Calculated properties

Compound; System; Theory; Remark; Result
an O dangling bond (backed by two Hf) with added H near the interface of amorphous HfO2 on monolayer WS2; 1.2 Å into the amorphous HfO2 from interface 1; r2SCAN+rVV10; "one site in one model; a lower structure may be missing; not checked against measurements"; "binding energy (positive if bound) relative to interstitial H 5.6 Å into the amorphous HfO2 (Fermi level at the VBM of monolayer WS2) 0.62 eV; binding energy (positive if bound) relative to interstitial H 5.6 Å into the amorphous HfO2 (Fermi level at mid-gap of monolayer WS2) 0.62 eV; binding energy (positive if bound) relative to interstitial H 5.6 Å into the amorphous HfO2 (Fermi level at the CBM of monolayer WS2) 0.62 eV"
hydroxylated m-HfO₂(1̄11) with 2.3 terminal and 2.3 bridging OH groups per nm²; "band of the wag of CH2 bonded to C and Zn (mixed with the rock of CH3 bonded to C; one mode per cell) at the reacting site after the step O-H* + ZnEt2 → O-ZnEt* + C2H6, 1.3 nm² supercell"; rev-vdW-DF2; "not checked against measurements; the product may have lower forms"; infrared band strength per cell for out-of-plane polarisation 2.6 km/mol
gas-phase electron–CClI₂ collision process yielding the CI₂⁺ fragment ion, a neutral Cl atom and 2 free electrons; -; ωB97M-V//ωB97X-D3(BJ); not checked against measurements; thermodynamic threshold energy at 0 K 11.36 eV
O_i point defect near the interface of a-Al₂O₃ on a-InGaZnO₄; 2.3 Å from interface 1 in a-InGaZnO₄, bonded to 2 O for q = +2 and to 2 Ga + 1 Zn for q = -2, EF at the VBM of a-InGaZnO₄, relative to O₂ molecules; HSE06; "one site in one model; the defect moves or rebonds away from this site; not checked against measurements"; formation energy, charge state 0 0.67 eV
O-site vacancy in a low-density amorphous InGaZnO₄ model (5.24 g/cm³); sample-averaged value; HSE06 (relaxed in HSE06); "a learned potential made the glass; not checked against measurements; the RPA puts such levels lower in energy"; (+2/0) charge transition level below the conduction band minimum, between the most stable site of each charge state 0.04 eV
α-PbO2-type TiO2 with 2 Dy for Ti and 1 O vacancy in 12 formula units; lowest arrangement found, stress-free, space group P1; r2SCAN+rVV10; "not checked against measurements; the α-PbO2-type cell is partly reconstructed; the α-PbO2-type cell's phonons weren't tested"; "mean distance between titanium and its coordinating neighbours 1.919 angstrom; ECN of Ti 5.1; mean distance between dysprosium and its coordinating neighbours 2.264 angstrom; ECN of Dy 6.3"
amorphous In-Zn mixed oxide with a molar In-to-Zn ratio of 1:1; In atom (bonded to 6 O at 2.06 to 2.58 Å), defect-free quenched configuration #3; r2SCAN with semicore states; "such values missed their lab check, which had only other elements; a learned potential made the glass; the sign means little, as η is near 1"; ¹¹⁵In quadrupolar coupling constant C_Q 282 MHz
CH₂C on Si-terminated TaSi₂(101̄2); -; r2SCAN+rVV10//rev-vdW-DF2; the same calculation in rev-vdW-DF2 missed its lab check; formation energy with CH₄(g) and H₂(g) as reference states 2.04 eV
Cl-loss channel forming PbCl₂⁻ in DEA to gaseous PbCl₃; -; r2SCAN-D4//ωB97X-D3(BJ); not checked against measurements; thermodynamic threshold energy at 0 K -0.52 eV
gaseous Fe(CO)3(PH3)⁻; doublet, anion of: tricarbonyl(phosphine)iron; ωB97X-D3(BJ); -; "Hirshfeld spin pop. per CO ligand (max) 0.05; net spin on coordinated PH₃ by Hirshfeld partitioning 0.06"
the aqueous cleavage of the Ga-O bond of Ga(OH)2(H2O)-OZn(OH)(H2O)2 (a cluster model of an oxide of In, Ga, Zn or Sn, such as IGZO or ITO) by oxalic acid; 3 further explicit waters, etchant at 1 mol/L, a path on which the metal first binds the new group; ωB97M-V/SMD//B3LYP-D4; "this method missed its lab check; the vibrations don't confirm a saddle; includes the metal's uptake of water; the metal may hold too few waters; forms with a further bridge, which can be much lower, were left out"; relative electronic energy of TS1 (Ga–O bond forming, separated reactants = 0) -102.0 kJ mol⁻¹
aqueous [Co(NH3)3(OH)(H2O)2]²⁺; octahedral, singlet; ωB97M-V/SMD//B3LYP-D4 with no outer waters; -; "lowest Wiberg bond order from Co to ammonia 0.36; highest Wiberg bond order from Co to ammonia 0.48; cobalt–hydroxo Wiberg bond order (WBO) 0.49; Co–O(H2O) WBI 0.26"
elementary step CH₃CHCHC* → CH₂CHCHC* + H* on the Ru/Si-terminated (110) surface of RuSi in the CsCl structure type; -; optB88-vdW//rev-vdW-DF2; the same calculation in rev-vdW-DF2 missed its lab check; activation energy from the adsorbed reactant 1.01 eV
single gas-phase pair of neutral Cd and Sn atoms; ΔE = E_pair − ΣE_atom, lowest electronic state identified; scalar-relativistic LDA; not checked against measurements; "E_int at R = 0.8 Å 664.7 eV; E_int at R = 0.9 Å 418.7 eV; E_int at R = 1 Å 271.4 eV; E_int at R = 1.1 Å 177.4 eV; E_int at R = 1.2 Å 114.2 eV; E_int at R = 1.3 Å 73.27 eV"
the gas-phase dissociative electron attachment e⁻ + SnH2Me2 → SnH2Me + CH3⁻; -; B2GP-PLYP-D3(BJ)//ωB97X-D3(BJ); not checked against measurements; thermodynamic threshold energy at 0 K 2.95 eV
β-Si₃N₄ (0001) with surface densities of 6.0 nm⁻² for NH₂ and 6.0 nm⁻² for NH; "Cl atom (in Cl3H3MoN2; bonded to Mo; one of 3 alike) of the adsorbed product of the step N-MoCl4* + N2H4 → N-MoCl3(NHNH2)* + HCl (earlier: MoCl5 binds at N-H and loses Cl as HCl), coverage = 0.67/nm2"; HSE06 ΔSCF on r2SCAN+rVV10 geometries; "its lab check passed, but had no case like this; the product may have lower forms"; binding energy Eb of the chlorine 2p3/2 level with respect to the vacuum level of the surface without adsorbates (calibrated to one measured line) 201.91 eV